Relaxed structures from a DFT study of N2H4 adsorbed on α-cristobalite SiO2(101) with 4.9 F per nm²

They can include metastable forms and reference structures, such as a clean host or a free molecule. Learned potentials proposed many of the starting structures, and made any amorphous part.

A slab (F8H12N2O56Si32), relaxed in r2SCAN+rVV10 with the first 40 atoms held:
110
Lattice="12.8567 0 0 -2.0524 12.6918 0 0 0 25" pbc="T T F"
H 7.08 2.814 5
H 3.353 5.987 5
H -0.375 9.16 5
H 8.755 12.333 5
H 1.73 0.184 5.474
H 10.859 3.357 5.474
H 7.132 6.53 5.474
H 3.405 9.703 5.474
O 5.86 1.102 6.332
O 2.133 4.275 6.332
O 11.262 7.448 6.332
O 7.535 10.621 6.332
Si 6.589 2.542 6.355
Si 2.862 5.715 6.355
Si -0.866 8.888 6.355
Si 8.264 12.061 6.355
Si 2.254 0.294 6.843
O 9.267 0.518 6.773
Si 11.383 3.467 6.843
O 5.539 3.691 6.773
Si 7.656 6.64 6.843
O 1.812 6.864 6.773
Si 3.929 9.813 6.843
O 10.941 10.037 6.773
O 0 2.816 6.898
O 9.129 5.989 6.898
O 5.402 9.162 6.898
O 1.675 12.335 6.898
Si 5.232 0.017 7.345
O 2.383 1.84 7.29
Si 1.505 3.19 7.345
O 11.512 5.013 7.29
Si 10.634 6.363 7.345
O 7.785 8.186 7.29
Si 6.907 9.536 7.345
O 4.058 11.358 7.29
O 7.806 2.577 7.414
O 4.078 5.75 7.414
O 0.351 8.923 7.414
O 9.48 12.096 7.414
Si 9.105 1.719 7.848
Si 5.375 4.891 7.845
Si 1.649 8.064 7.844
Si 10.778 11.239 7.847
O 10.407 2.676 7.864
O 6.68 5.846 7.866
O 2.954 9.018 7.867
O -0.771 12.188 7.864
O 5.261 0.637 8.838
O 1.543 3.83 8.828
O 10.66 6.986 8.837
O 6.937 10.159 8.836
O 8.909 1.136 9.336
O 5.165 4.297 9.33
O 1.442 7.467 9.327
O 10.573 10.653 9.336
O 0.286 2.04 10.24
Si 4.713 0.339 10.325
Si 0.982 3.493 10.304
O 9.361 5.247 10.296
Si 10.108 6.679 10.321
O 5.67 8.409 10.304
Si 6.385 9.857 10.32
O 1.938 11.585 10.313
O -0.084 4.626 10.74
O 5.313 10.982 10.748
Si 9.527 1.272 10.83
O 3.658 1.479 10.752
Si 5.771 4.427 10.823
Si 2.05 7.593 10.819
O 9.056 7.825 10.753
Si -1.668 10.791 10.826
O 11.014 0.661 10.862
O 7.241 3.77 10.883
O 3.528 6.948 10.876
O -0.199 10.122 10.879
Si 12.521 0.988 11.314
O 9.631 2.818 11.276
Si 8.745 4.153 11.307
O 5.916 5.974 11.265
Si 5.034 7.316 11.303
O 2.184 9.139 11.267
Si 1.308 10.486 11.307
O -1.512 12.332 11.27
O 5.93 0.378 11.385
O 2.191 3.546 11.375
O 11.322 6.7 11.383
O 7.604 9.907 11.382
O 8.552 0.429 11.793
Si 3.49 2.698 11.798
O 4.792 3.64 11.829
Si -0.23 5.845 11.787
O 1.075 6.786 11.813
Si 8.909 9.05 11.79
O 10.217 9.978 11.822
Si 5.18 12.214 11.785
F -0.165 1.734 12.693
F 8.769 4.763 12.757
F 5.062 7.909 12.759
F 1.339 11.068 12.768
H 8.281 11.793 13.08
F 3.283 2.128 13.243
F -0.43 5.279 13.235
F 8.695 8.504 13.246
F 4.993 11.647 13.237
N 9.03 12.266 13.572
N 10.506 0.744 14.17
H 9.393 11.619 14.268
H 11.268 1.369 14.396
H 10.013 0.521 15.029

A slab (F8H12N2O56Si32), relaxed in r2SCAN+rVV10 with the first 40 atoms held:
110
Lattice="12.8567 0 0 -2.0524 12.6918 0 0 0 25" pbc="T T F"
H 7.08 2.814 5
H 3.353 5.987 5
H -0.375 9.16 5
H 8.755 12.333 5
H 1.73 0.184 5.474
H 10.859 3.357 5.474
H 7.132 6.53 5.474
H 3.405 9.703 5.474
O 5.86 1.102 6.332
O 2.133 4.275 6.332
O 11.262 7.448 6.332
O 7.535 10.621 6.332
Si 6.589 2.542 6.355
Si 2.862 5.715 6.355
Si -0.866 8.888 6.355
Si 8.264 12.061 6.355
Si 2.254 0.294 6.843
O 9.267 0.518 6.773
Si 11.383 3.467 6.843
O 5.539 3.691 6.773
Si 7.656 6.64 6.843
O 1.812 6.864 6.773
Si 3.929 9.813 6.843
O 10.941 10.037 6.773
O 0 2.816 6.898
O 9.129 5.989 6.898
O 5.402 9.162 6.898
O 1.675 12.335 6.898
Si 5.232 0.017 7.345
O 2.383 1.84 7.29
Si 1.505 3.19 7.345
O 11.512 5.013 7.29
Si 10.634 6.363 7.345
O 7.785 8.186 7.29
Si 6.907 9.536 7.345
O 4.058 11.358 7.29
O 7.806 2.577 7.414
O 4.078 5.75 7.414
O 0.351 8.923 7.414
O 9.48 12.096 7.414
Si 9.104 1.72 7.839
Si 5.377 4.892 7.844
Si 1.649 8.065 7.844
Si 10.775 11.235 7.848
O 10.41 2.671 7.866
O 6.679 5.846 7.866
O 2.951 9.021 7.865
O -0.775 12.19 7.866
O 5.272 0.645 8.838
O 1.53 3.814 8.837
O 10.669 6.995 8.826
O 6.96 10.163 8.833
O 8.883 1.132 9.321
O 5.175 4.299 9.332
O 1.457 7.469 9.331
O 10.558 10.643 9.332
Si 4.733 0.379 10.333
Si 0.994 3.549 10.335
Si 10.078 6.826 10.323
O 5.576 8.481 10.274
Si 6.396 9.877 10.314
O 1.936 11.638 10.337
O 0.299 2.091 10.367
O 9.306 5.396 10.367
O 3.696 1.544 10.749
O -0.066 4.693 10.745
O 9.118 8.054 10.665
O 5.388 11.083 10.707
O 10.991 0.661 10.822
Si 9.525 1.329 10.79
Si 5.798 4.471 10.814
Si 2.054 7.62 10.825
O -0.178 10.134 10.826
Si -1.672 10.747 10.815
O 7.264 3.807 10.891
O 3.52 6.951 10.922
O 9.684 2.892 11.166
O 5.94 6.03 11.213
O 2.211 9.175 11.241
Si 12.489 0.968 11.306
Si 8.768 4.212 11.305
Si 5.034 7.355 11.285
Si 1.312 10.506 11.292
O -1.559 12.303 11.27
O 5.942 0.406 11.404
O 2.223 3.614 11.38
O 11.319 6.786 11.368
O 7.545 9.848 11.431
O 8.545 0.579 11.827
Si 3.523 2.761 11.796
O 4.821 3.706 11.844
Si -0.252 5.921 11.78
O 1.06 6.854 11.832
Si 5.229 12.281 11.771
O 10.289 9.943 11.876
Si 8.891 9.091 11.971
F 12.493 1.497 12.794
F 8.807 4.679 12.807
F 5.112 7.935 12.75
F 1.298 11.053 12.77
F 8.746 7.914 13.058
F 3.304 2.179 13.237
F -0.466 5.343 13.224
F 5.084 11.666 13.216
H 9.946 11.584 13.473
N 8.538 10.223 13.719
N 8.95 11.598 13.657
H 7.526 10.217 13.819
H 8.927 9.729 14.522
H 8.812 12.038 14.562

A slab (F8H12N2O56Si32), relaxed in r2SCAN+rVV10 with the first 40 atoms held:
110
Lattice="12.8567 0 0 -2.0524 12.6918 0 0 0 25" pbc="T T F"
H 7.08 2.814 5
H 3.353 5.987 5
H -0.375 9.16 5
H 8.755 12.333 5
H 1.73 0.184 5.474
H 10.859 3.357 5.474
H 7.132 6.53 5.474
H 3.405 9.703 5.474
O 5.86 1.102 6.332
O 2.133 4.275 6.332
O 11.262 7.448 6.332
O 7.535 10.621 6.332
Si 6.589 2.542 6.355
Si 2.862 5.715 6.355
Si -0.866 8.888 6.355
Si 8.264 12.061 6.355
Si 2.254 0.294 6.843
O 9.267 0.518 6.773
Si 11.383 3.467 6.843
O 5.539 3.691 6.773
Si 7.656 6.64 6.843
O 1.812 6.864 6.773
Si 3.929 9.813 6.843
O 10.941 10.037 6.773
O 0 2.816 6.898
O 9.129 5.989 6.898
O 5.402 9.162 6.898
O 1.675 12.335 6.898
Si 5.232 0.017 7.345
O 2.383 1.84 7.29
Si 1.505 3.19 7.345
O 11.512 5.013 7.29
Si 10.634 6.363 7.345
O 7.785 8.186 7.29
Si 6.907 9.536 7.345
O 4.058 11.358 7.29
O 7.806 2.577 7.414
O 4.078 5.75 7.414
O 0.351 8.923 7.414
O 9.48 12.096 7.414
Si 9.104 1.718 7.844
Si 5.376 4.893 7.846
Si 1.651 8.065 7.848
Si 10.777 11.237 7.845
O 10.408 2.672 7.867
O 6.683 5.843 7.865
O 2.952 9.022 7.864
O -0.775 12.192 7.866
O 5.257 0.64 8.837
O 1.535 3.814 8.836
O 10.663 6.984 8.838
O 6.945 10.176 8.828
O 8.897 1.121 9.327
O 5.171 4.305 9.335
O 1.456 7.482 9.336
O 10.568 10.643 9.33
O 5.685 8.389 10.241
Si 4.705 0.335 10.321
O 0.268 2.063 10.304
Si 0.983 3.512 10.319
O 9.389 5.24 10.31
Si 10.113 6.685 10.324
Si 6.384 9.841 10.304
O 1.906 11.594 10.297
O -0.09 4.637 10.746
O 5.318 10.976 10.74
Si 9.505 1.248 10.819
O 3.653 1.481 10.753
Si 5.786 4.443 10.825
Si 2.073 7.617 10.831
O 9.059 7.827 10.751
Si -1.683 10.773 10.823
O 10.983 0.603 10.877
O 7.256 3.774 10.877
O 3.558 7.003 10.866
O -0.213 10.116 10.884
Si 12.49 0.97 11.303
O 9.64 2.795 11.265
Si 8.762 4.14 11.305
O 5.942 5.985 11.266
Si 5.066 7.333 11.311
O 2.178 9.165 11.274
Si 1.291 10.498 11.307
O -1.539 12.32 11.265
O 5.92 0.357 11.382
O 2.202 3.563 11.382
O 11.329 6.722 11.385
O 7.592 9.892 11.376
O 8.529 0.443 11.813
Si 3.506 2.705 11.79
O 4.815 3.632 11.822
Si -0.224 5.868 11.784
O 1.094 6.777 11.792
Si 8.891 9.045 11.797
O 10.194 9.987 11.828
Si 5.172 12.194 11.787
F 5.237 8.066 12.696
F 12.518 1.564 12.759
F 8.793 4.723 12.767
F 1.315 11.106 12.758
H 2.841 5.444 13.116
F 3.29 2.159 13.246
F -0.408 5.3 13.236
F 8.686 8.474 13.243
F 4.971 11.627 13.235
N 3.596 5.916 13.6
N 3.035 7.11 14.166
H 3.942 5.28 14.315
H 3.807 7.726 14.385
H 2.534 6.914 15.028
